DFT results

compound & space group & system & method & result \\
\hline
Ti$_{7}$Ge$_{16}$O$_{45}$(TeO$_{3}$) & P1 & - & HSE & V/N 13 Å^3/atom \\
Ba$_{3}$Sr$_{3}$Bi$_{2}$N$_{2}$ & P6$_{3}$/mmc & - & r2SCAN+rVV10 & net spin moment 0.0 μ_B/atom \\
Ti$_{15}$Sn$_{4}$WO$_{40}$(101) surface & P1 & - & r²SCAN & surface formation energy 1.1 J/m² \\
Ag$_{3}$Bi$_{4}$AuCr$_{16}$O$_{56}$ & I4 & - & G0W0 with spin-orbit coupling & calculated bandgap 1.7 eV \\
ErY$_{2}$CuO$_{6}$ & P$\bar{1}$ & - & r²SCAN & shear modulus of elasticity 71 GPa; Young's modulus (Y) 185 GPa \\
Y$_{4}$Hf$_{5}$N$_{10}$ & C2/m & - & r²SCAN & shear modulus of elasticity 126 GPa; Young's modulus (Y) 311 GPa \\
GaVO$_{4}$ (gallium vanadate) & Cmcm & (010) face & r²SCAN & surface formation energy 0.6 J/m² \\
La$_{3}$SnC(102) surface & Pnma & - & r²SCAN & surface formation energy 0.8 J/m² \\
CaAg$_{2}$SnO$_{4}$(001) surface & C2/c & - & r2SCAN+rVV10 & valence band maximum below the vacuum level 5.3 eV \\
Cu$_{6}$PtO$_{8}$ & P$\bar{1}$ & - & r²SCAN & density ρ 7.24 g/cm3; decomposition energy ΔE$_{d}$ (compound minus competing phases) 48 meV atom⁻¹; cohesive energy E$_{c}$ 4.14 eV per atom \\
KNaIn$_{2}$F$_{6}$ & Pc & - & HSE & calculated smallest direct gap 4.68 eV; bandgap calculated with spin–orbit coupling (SOC) 4.56 eV \\
Ti$_{4}$WGe$_{3}$ & I4/mcm & - & r²SCAN & V/N 16 Å^3/atom \\
InTe$_{2}$ & I4/mcm & - & r2SCAN+rVV10 & density ρ 6.63 g/cm3; decomposition energy ΔE$_{d}$ (compound minus competing phases) 234 meV atom⁻¹; cohesive energy E$_{c}$ 2.67 eV per atom; DOS at the Fermi level 0.74 per eV per atom \\
NbSbO$_{5}$ & P$\bar{1}$ & - & HSE & calculated smallest direct gap 4.27 eV \\
Sc$_{3}$In(SH)$_{4}$S$_{4}$(11$\bar{2}$0) surface & P3m1 & - & r²SCAN & surface formation energy 0.6 J/m² \\
CaRe$_{9}$Ru$_{50}$ & P$\bar{6}$2m & - & r²SCAN & formation energy from the elements 0.0 eV per atom \\
ZrTaSi$_{3}$S & Cmcm & - & r²SCAN & formation energy from the elements -0.8 eV per atom \\
Ba$_{3}$Au$_{2}$ & R$\bar{3}$ & - & r²SCAN & formation energy from the elements -0.7 eV per atom \\
Th$_{3}$Pt$_{5}$ & P$\bar{6}$2m & - & r²SCAN & shear modulus of elasticity 41 GPa; Young's modulus (Y) 112 GPa \\
In$_{3}$Ir(BO$_{3}$)$_{4}$ & P$\bar{1}$ & - & r²SCAN & shear modulus of elasticity 82 GPa; Young's modulus (Y) 215 GPa \\
Ni3SnGe2 & Immm & - & r²SCAN & V/N 15 Å^3/atom \\
Ta$_{4}$C$_{2}$As & P6$_{3}$/mmc & - & GGA-PBEsol & B$_{0}$ 252 GPa \\
A15 Mo$_{3}$Ge(110) surface & Pm$\bar{3}$n & slab: large & RPBE & RPBE-calculated nitrogen adsorption energy ΔE_N* -0.87 eV; RPBE-calculated oxygen adsorption energy ΔE_O* -0.72 eV; difference in energy of adsorption (N minus O) at the GGA-RPBE level -0.15 eV \\
LaY2SiO5N & Cmc21 & - & HSE & calculated smallest direct gap 4.93 eV; bandgap calculated with spin–orbit coupling (SOC) 4.89 eV \\